| Compound | Space group | System | Theory | Remark | Result |
|---|---|---|---|---|---|
| amorphous In-Ga-Zn-O (In:Ga:Zn = 1:1:4) | - | O atom (bonded to 4 Zn; 3.03 Å from the defect) at an O vacancy (charge 0; the missing O was bonded to 1 Ga and 3 Zn; nearest metals Zn at 1.5 Å, Ga at 1.6 Å, Zn at 2.2 Å, Zn at 2.6 Å and Zn at 2.8 Å) | LAK on r²SCAN geometries | such values missed their lab check; a learned potential made the glass; includes a lasting rearrangement of the glass; the sign means little, as η is near 1 | quadrupole coupling C_Q of ¹⁷O -2.53 MHz |
| Ge-alloyed anatase TiO2 with 6 Ge on the Ti sublattice per 8 formula units | - | stress-free C2/m structure, single quasirandom configuration, ideal anatase frame with a ≤ b, single-domain state at fixed strain and 0 K | r²SCAN+rVV10 with PBEsol's Born charges and ε∞ | this method missed its lab check | permittivity between fields of ±1 MV/cm (along b) 16.4; polarization induced by 1 MV/cm (along b) 1.37 μC/cm²; energy density stored at 1 MV/cm (along b) 0.68 J/cm³ |
| C-decorated 52.2° Σ75 (3 -4 0)/(2 -11 10) asymmetric GB of CsCl-structured NiAl | - | lowest-energy solute arrangement identified, 3.25 per nm² | DFT (PBEsol) | not checked against measurements; the solute changed the boundary's structure | segregation energy from its most stable site in bulk NiAl (negative if bound) (mean per solute atom) -1.86 eV |
| bare (111) face of platinum | - | reaction Hf(MeCp)2Me2 → Hf(MeCp)Me2* + MeCp* (Hf(MeCp)2Me2 = dimethylbis(methylcyclopentadienyl)hafnium), 1.07 nm² supercell, gas pressure 10 Pa | transition-state theory on rev-vdW-DF2//r²SCAN+rVV10 | this method missed its lab check on sticking probabilities; a higher saddle may lie on the way; a lower, reacted state exists; crowded by its periodic images; its electronic state is in doubt; the saddle may be that of another motion | Arrhenius activation energy of the reaction from the adsorbed state (250 °C) 0.07 eV; log10 of the rate constant of the reaction from the adsorbed state in s⁻¹ (250 °C) 11.8; log10 of the reverse rate constant in s⁻¹ (250 °C) -3.5; log10 of the reaction probability per collision (250 °C) 0.0 |
| wurtzite gallium mononitride | - | Mn(Ga)–V(Ga) pair, total spin moment of 5 μB in the 0 charge state and 4 μB in the -1 charge state | r2SCAN meta-GGA | the spin is unsure; this method missed its lab check | transition level above valence band (0/-1) 0.97 eV; transition level below conduction band (0/-1) 1.40 eV |
| the aqueous cleavage of the Si-N bond of Si(NH2)3-NHSi(CH3)3 (a cluster model of SiCN) by acid hydrolysis with H3O⁺ | - | 3 further explicit waters, etchant at 1 mol/L, an alternative to the lowest path found, associative path | LC-ωPBE-D3(BJ)/SMD//B3LYP-D4 | this method missed its lab check; the vibrations don't confirm a saddle; ωB97M-V's Si-N barriers are far below those from measured etch rates | Gibbs energy barrier at 25 °C (largest rise from the reactants or any minimum reached first) 31.8 kJ/mol |
| a shorted capacitor of wurtzite GaN (0001) between Al(111) electrodes | - | 8 cation planes thick, fcc Al strained to fit the film, single domain, planes counted from the interface that the polarization points away from | r²SCAN+rVV10 | not checked against measurements; an electrode reconstructed; an interface reacted | out-of-plane polar cation-anion offset in cation plane 1 3.47 Å; out-of-plane polar cation-anion offset in cation plane 2 0.64 Å; out-of-plane polar cation-anion offset in cation plane 3 0.64 Å; out-of-plane polar cation-anion offset in cation plane 4 0.64 Å; out-of-plane polar cation-anion offset in cation plane 5 0.64 Å; out-of-plane polar cation-anion offset in cation plane 6 0.64 Å |
| adsorbate-free Cu (111) facet | - | O atom (in CO; bonded to C) of reacted W(CO)6 (split into C5O5W (on Cu) and CO (on Cu)), θ = 1.14 nm⁻² | r²SCAN+rVV10 | other products may be lower | bond length O-C 1.16 Å; height above the adsorbate-free surface's top heavy atom 2.6 Å |
| gas-phase reaction Ti(CF3)(NMe2)3 → Ti(CF3)(NMe2)2 + NMe2 | - | - | ωB97M(2)//PBE0-D3(BJ) | not checked against measurements; a species has a lower, rearranged form | bond dissociation enthalpy at 298 K 373.3 kJ/mol |
| α-quartz silicon(IV) oxide | No. 154 | Fe(i), charge +1, spin 3/2, about C2 symmetry, nucleus: O with 2 Si at 1.61 to 1.63 Å, 2.95 Å from the atom with the most spin, mean of 2 alike | HSE06 hybrid DFT | - | principal ¹⁷O hyperfine value (smallest in size) 0.14 MHz; principal ¹⁷O hyperfine value (middle in size) 1.42 MHz; principal ¹⁷O hyperfine value (largest in size) 1.49 MHz; core-polarization part of the isotropic ¹⁷O hyperfine coupling 0.06 MHz |
| HfF4(100) with one added HfF4 unit | - | reaction Hf* + 4 F* + SiBr4(g) → HfF3Br(g) + SiFBr3(g) at the added Hf atom (originally bonded to 6 F), 1.52 nm² supercell | rev-vdW-DF2//r²SCAN+rVV10 | r2SCAN+rVV10 missed its lab check on which materials etch | overall reaction energy per atom removed 1.12 eV |
| gas-phase DI process e⁻ + Co(CO)2(NO)(NH3) → 2e⁻ + Co(CO)2(NH3)⁺ + NO | - | - | PBE0-D3(BJ)//ωB97X-D3(BJ) | not checked against measurements | thermochemical threshold energy at 0 K 7.83 eV |
| a free-standing (011) film of 8 cation layers cut from polar orthorhombic (Pca21) HfO2 | - | polar axis c, with 3 H2O taken up on each face per 37 Å² cell | one-shot HSE06 on r²SCAN+rVV10 orbitals and geometries | the same calculation in r2SCAN+rVV10 missed its lab check; includes the effect of the field from its faces' net charge; rough, as the bare film leaves this phase | energy change from the bare film (per H2O taken up, negative if favorable) -0.955 eV |
| Al(CH3)3Cl(ads) → Al(CH3)2Cl(ads) + CH3(ads) on mixed-terminated (Al/Sc) Al3Sc(111) | - | - | rev-vdW-DF2 | - | Al-C distance in the transition state (breaking bond) 2.17 Å; magnitude of the transition state's imaginary frequency (rigid slab) 72 cm-1; net Bader charge on the adsorbate in the transition state -0.87 e; zero-point correction to the forward barrier -0.01 eV |
| gas-phase ion-pair formation e⁻ + HtBu-amd → tBu-amd⁺ (rearranged) + H⁻ + e⁻ | - | parent molecule: N,N'-di-tert-butylacetamidine | B2GP-PLYP-D3(BJ)//ωB97X-D3(BJ) | not checked against measurements | thermochemical threshold energy at 0 K 8.72 eV |
| non-crystalline InGaZnO4 | - | Zn atom (bonded to 5 O at 2.02 to 2.15 Å), quenched structure 5, no defects | LAK on r²SCAN geometries | such values missed their lab check; a learned potential made the glass | quadrupole coupling C_Q of ⁶⁷Zn 4.3 MHz |
| restructured amorphous Si3N4 surface bearing NH2 and NH following uptake of 1.7 HF per nm² | - | removal of one surface atom as NH3(g), 1.16 nm² supercell | rev-vdW-DF2//r²SCAN+rVV10 | not checked against measurements; a rebuilt layer, which a real surface needn't reach; an upper bound; one patch of a glass that a learned potential made | removal energy (at the easiest site found, with any ligands taken from the surface) 1.74 eV |
| F-terminated α-Al2O3(0001) (15.3 F/nm²) | - | reaction Al* + 3 F* + THF(g) → Al vacancy + AlF3(THF)(g) at a top Al atom (originally bonded to 3 O and 3 F), 1.37 nm² supercell | rev-vdW-DF2//r²SCAN+rVV10 | not checked against measurements | overall reaction energy per atom removed 2.41 eV |
| hydroxylated monoclinic ZrO2(-111), with 4.5 bridging OH per nm² | - | reaction O-H* + Hf(NMe2)4 → O-Hf(NMe2)3* + HNMe2 (Hf(NMe2)4 = tetrakis(dimethylamido)hafnium) at a full inhibitor layer of butanal (bound by butanal + H* → C4H9O*; 3.0 per nm²), less one molecule per cell,, 1.33 nm² cell | r²SCAN+rVV10 | not checked against measurements | reaction energy (from the separated reactants to the adsorbed products) -2.04 eV |
| c-elemental silicon | - | N(i)–N(i) pair, charge 0, C2h symmetry, local vibrational mode: the 2nd highest of 8, shared by the defect's N and N | r2SCAN meta-GGA | - | isotope shift of the harmonic wavenumber (¹⁵N in place of ¹⁴N at both of the defect's N) -26.7 cm-1 |
| zinc-blende SiGe | - | Zn(i), ordered alloy, total magnetic moment 0 μB for q = +2 and 1 μB for q = +1 | HSE06 hybrid DFT | such barriers missed their lab check, and real ones can be far lower | classical capture barrier from the configuration-coordinate curves (hole capture at charge +1) 0.32 eV; Marcus capture barrier (hole capture at charge +1) 0.36 eV |
| SiH3 adsorbed on monolayer MoS2 (freestanding) | - | associative (non-dissociative) adsorption at 0.72 nm⁻² | RPBE-D3//r²SCAN+rVV10 | not checked against measurements; the gap nearly closes, so it's sensitive to the cell and method | adsorption energy (negative if bound) -0.46 eV |
| gas-phase dissociative electron attachment e⁻ + SeMeCl → SeMe + Cl⁻ | - | - | ωB97M-V//ωB97X-D3(BJ) | not checked against measurements | thermochemical threshold energy at 0 K -0.97 eV |
| interstitial Li in amorphous Nb2O5 | - | net charge +1, mean of the cells | HSE06 on r²SCAN geometries | not checked against measurements; a learned potential made the glass | barrier to migrate 10 Å from its lowest site 0.82 eV |